Calculated properties

Within r2SCAN+rVV10, BiZr$_{2}$ (I4/mmm) is found to have a volumetric mass density of 9.30 g/cm³, a formation energy with respect to competing phases of 43 meV per atom, a cohesive energy of the solid of 5.24 eV/atom and an electronic DOS g(E$_{F}$) of 0.55 per eV per atom.
S$_{4}$Sn$_{3}$Sr (Cmc2$_{1}$) was studied in r²SCAN, where its volumetric mass density equals 4.60 g/cm³, its formation energy with respect to competing phases equals 11 meV per atom and its cohesive energy of the solid equals 3.90 eV/atom.
Within r²SCAN, Ga$_{5}$Lu$_{2}$O$_{12}$Sc (I4$_{1}$/acd) is found to have a volumetric mass density of 7.01 g/cm³, a formation energy with respect to competing phases of 19 meV per atom and a cohesive energy of the solid of 5.81 eV/atom.
In experiments on CaI2 (P-3m1), the density is 3.96 g/cm³ (hexagonal) and the cohesive energy is 224.7 kcal/mol. CaI$_{2}$ (P$\bar{3}$m1) was studied in r2SCAN+rVV10, where its volumetric mass density equals 4.05 g/cm³, its formation energy with respect to competing phases equals -704 meV per atom and its cohesive energy of the solid equals 3.56 eV/atom.
BI$_{2}$Sc$_{2}$ (R$\bar{3}$m) was studied in optB86b-vdW, where its volumetric mass density equals 4.86 g/cm³, its formation energy with respect to competing phases equals 230 meV per atom and its electronic DOS g(E$_{F}$) equals 0.43 per eV per atom.
Within LDA, Au$_{3}$Pd$_{2}$Sm (R3m) is found to have a volumetric mass density of 14.82 g/cm³ and an electronic DOS g(E$_{F}$) of 0.23 per eV per atom.
In the lab, PdPS (PdPS type, Pbcn) shows a density of 5.23 g/cm³ (298 K, X-ray density). PdPS (C2/c) was studied in r2SCAN+rVV10, where its volumetric mass density equals 5.17 g/cm³, its formation energy with respect to competing phases equals -60 meV per atom and its cohesive energy of the solid equals 4.20 eV/atom.
Within r²SCAN, LuCo2Si2 (I4/mmm) is found to have a volumetric mass density of 8.34 g/cm³, a formation energy with respect to competing phases of -90 meV per atom, a cohesive energy of the solid of 5.37 eV/atom and an electronic DOS g(E$_{F}$) of 0.39 per eV per atom.
H$_{2}$HfO$_{6}$P$_{2}$ (P2$_{1}$/c) was studied in r2SCAN+rVV10, where its volumetric mass density equals 4.09 g/cm³, its formation energy with respect to competing phases equals -16 meV per atom and its cohesive energy of the solid equals 5.58 eV/atom.
InGaTeO6 (P312) was studied in r²SCAN, where its volumetric mass density equals 6.59 g/cm³, its formation energy with respect to competing phases equals 16 meV per atom and its cohesive energy of the solid equals 4.34 eV/atom.
As$_{2}$MoRu$_{2}$Zr (P2$_{1}$/m) was studied in PBEsol, where its volumetric mass density equals 9.78 g/cm³ and its electronic DOS g(E$_{F}$) equals 0.64 per eV per atom.
In the lab, Al3Sc (Pm-3m) shows a density of 3.032 g/cm³ (X-ray density). Within r2SCAN+rVV10, L12 Al$_{3}$Sc (Pm$\bar{3}$m) is found to have a volumetric mass density of 3.08 g/cm³, a formation energy with respect to competing phases of -85 meV per atom, a cohesive energy of the solid of 4.35 eV/atom and an electronic DOS g(E$_{F}$) of 0.30 per eV per atom.
Ba$_{3}$NiPd (R3m) was studied in r2SCAN+rVV10, where its volumetric mass density equals 4.80 g/cm³, its cohesive energy of the solid equals 3.37 eV/atom and its electronic DOS g(E$_{F}$) equals 1.007 per eV per atom.
Within r²SCAN, O$_{25}$Rb$_{26}$Si$_{6}$ (P$\bar{3}$) is found to have a volumetric mass density of 3.78 g/cm³, a formation energy with respect to competing phases of 29 meV per atom and a cohesive energy of the solid of 4.14 eV/atom.
Within r2SCAN+D4, NbO2Br (P4mm) is found to have a volumetric mass density of 4.02 g/cm³ and a formation energy with respect to competing phases of 41 meV per atom.
Bi2MgZrO6 (R3) was studied in r²SCAN, where its volumetric mass density equals 7.63 g/cm³, its formation energy with respect to competing phases equals 47 meV per atom and its cohesive energy of the solid equals 5.21 eV/atom.
O$_{2}$SbTl (C2/m) was studied in r2SCAN+rVV10, where its volumetric mass density equals 7.42 g/cm³ and its cohesive energy of the solid equals 3.92 eV/atom.
Measurements on CaO4W (I41/a) find a density of 6.062 g/cm³ (scheelite). Within rev-vdW-DF2, CaO$_{4}$W (I4$_{1}$/a) is found to have a volumetric mass density of 6.11 g/cm³ and a formation energy with respect to competing phases of -119 meV per atom.
Within r²SCAN, LiLa2Rh3 (R-3m) is found to have a volumetric mass density of 8.88 g/cm³, a formation energy with respect to competing phases of 39 meV per atom, a cohesive energy of the solid of 4.89 eV/atom and an electronic DOS g(E$_{F}$) of 0.39 per eV per atom.
BaVN2 (P4/nmm) was studied in r²SCAN, where its volumetric mass density equals 5.82 g/cm³.
Within r²SCAN, Ba$_{2}$Cu$_{13}$Y$_{2}$ (R$\bar{3}$m) is found to have a volumetric mass density of 5.90 g/cm³, a formation energy with respect to competing phases of 45 meV per atom, a cohesive energy of the solid of 3.80 eV/atom and an electronic DOS g(E$_{F}$) of 0.54 per eV per atom.
In the lab, AgCuS (Cmcm) shows a density of 6.194 g/cm³ (stromeyerite, X-ray density). Within r²SCAN, AgCuS (Cmcm) is found to have a volumetric mass density of 6.14 g/cm³, a formation energy with respect to competing phases of 17 meV per atom and a cohesive energy of the solid of 3.42 eV/atom.
Gd$_{2}$CH$_{2}$ (P$\bar{3}$m1) was studied in r²SCAN, where its volumetric mass density equals 7.49 g/cm³, its formation energy with respect to competing phases equals 20 meV per atom, its cohesive energy of the solid equals 4.64 eV/atom and its electronic DOS g(E$_{F}$) equals 0.05 per eV per atom.
Experimentally, SSn (Pnma) has a density of 5.2 g/cm³ (herzenbergite, from X-ray cell) and a cohesive energy of 682 kJ/mol (heats of formation). alpha-SSn (Pnma) was studied in r²SCAN, where its volumetric mass density equals 4.90 g/cm³, its formation energy with respect to competing phases equals -79 meV per atom and its cohesive energy of the solid equals 3.60 eV/atom.
Tb$_{3}$Al$_{6}$C$_{6}$H$_{2}$ (R$\bar{3}$m) was studied in r²SCAN, where its volumetric mass density equals 5.63 g/cm³, its formation energy with respect to competing phases equals 15 meV per atom and its electronic DOS g(E$_{F}$) equals 0.09 per eV per atom.
Ag2MgBr4 (Fd-3m) was studied in r2SCAN+rVV10, where its volumetric mass density equals 4.91 g/cm³, its formation energy with respect to competing phases equals 63 meV per atom and its cohesive energy of the solid equals 2.93 eV/atom.
Within r²SCAN, Al$_{2}$O$_{7}$Sc$_{2}$Zn (R3m) is found to have a volumetric mass density of 4.19 g/cm³, a formation energy with respect to competing phases of 61 meV per atom and a cohesive energy of the solid of 6.29 eV/atom.
Experiment gives I2Pb (P-3m1) a density of 6.12 g/cm³ (specific gravity) and a cohesive energy of 139.7 kcal/mol, or 2.019 eV per atom. Within r2SCAN+rVV10, 4H-I$_{2}$Pb is found to have a volumetric mass density of 6.01 g/cm³, a formation energy with respect to competing phases of -732 meV per atom and a cohesive energy of the solid of 2.74 eV/atom.
Within r²SCAN, Cs$_{3}$O$_{8}$ScV$_{2}$ (P$\bar{3}$m1) is found to have a volumetric mass density of 4.43 g/cm³, a formation energy with respect to competing phases of -5 meV per atom and a cohesive energy of the solid of 5.48 eV/atom.
BaRh (P6$_{3}$/mmc) was studied in r²SCAN, where its volumetric mass density equals 6.65 g/cm³, its formation energy with respect to competing phases equals 13 meV per atom, its cohesive energy of the solid equals 3.94 eV/atom and its electronic DOS g(E$_{F}$) equals 0.60 per eV per atom.
Within r²SCAN, Al$_{6}$TbTh$_{2}$ (P6/mmm) is found to have a volumetric mass density of 6.45 g/cm³, a formation energy with respect to competing phases of 21 meV per atom and an electronic DOS g(E$_{F}$) of 0.19 per eV per atom.
Within r²SCAN, Ca$_{3}$Li$_{2}$Rh$_{7}$ (R$\bar{3}$m) is found to have a volumetric mass density of 6.97 g/cm³, a formation energy with respect to competing phases of 45 meV per atom, a cohesive energy of the solid of 4.28 eV/atom and an electronic DOS g(E$_{F}$) of 0.65 per eV per atom.